the reaction CH3CO* → CH3* + CO* on Mo(110) by r2SCAN+rVV10//rev-vdW-DF2 (remark: not checked against measurements) -> ΔE of reaction with adsorbates at infinite separation -0.08 eV
*CH3CCH2 → *CH2CCH2 + *H on RuAl(100) (Al-terminated) by RPBE//rev-vdW-DF2 (remark: not checked against measurements) -> ΔE of reaction with adsorbates at infinite separation 0.22 eV
bare TiN(100) slab, reaction MoF6 → MoF5* + F* at a full inhibitor layer of 3-hexyne (bound by hexyne → C6H9* + ½ H2; 2.8 per nm²), less one molecule per cell,, surface cell area 1.78 nm² by optB88-vdW//r2SCAN+rVV10 (remark: not checked against measurements; its electronic state is in doubt) -> ΔEr for forming the adsorbed products from the non-interacting reactants -5.86 eV
bare ruthenium(0001), reaction NH3 → NH2* + H*, surface cell area 1.01 nm² by r2SCAN+rVV10 (remark: not checked against measurements) -> ΔEr for forming the adsorbed products from the non-interacting reactants -1.50 eV
Si(111) surface with each topmost Si atom bonded to one H atom, etch step (*Si)3SiH + I(g) → (*Si)3Si• + HI(g) (I• taking H), cell area 1.15 nm² by HSE06-D3(BJ)//r2SCAN+rVV10 with a ωB97M-V cluster correction (remark: not checked against measurements; the product is barely a minimum; without the halogen atom's spin-orbit coupling) -> ΔE (separated reactants → adsorbed products) 0.00 eV
amorphous SiO2 with one OH group to six Si (modelled as Si36O75H6), reaction Si-O + H2O → Si-OH + H-O of one molecule with one Si-O bond, at one 1.63 Å bond picked for a low transition state, with the attacked Si bonded to 4 O, and the leaving O to 2 Si at an angle of 138° to the bond by r2SCAN+rVV10 (remark: this method missed its lab check on reaction energies; the glass is a bond-switching model) -> ΔE_rxn (vs. free molecule + empty glass, negative = favourable) -0.31 eV
reaction Ir(acac)3* + O* → Ir(acac)2* + CH3C(O)2CHC(CH3)O* on Ir(111), acac: acetylacetonate by RPBE//rev-vdW-DF2 (remark: this method puts whole depositions too far uphill) -> ΔE of reaction with adsorbates at infinite separation -0.41 eV
m-HfO2(-111), clean surface, etch step F2(g) → F (on 1 Hf) + F (on 2 Hf) (F2 breaking its F-F bond), 1.31 nm² supercell by rev-vdW-DF2//r2SCAN+rVV10 (remark: not checked against measurements; other bonds change too) -> E(product) − E(separated reactants) -3.18 eV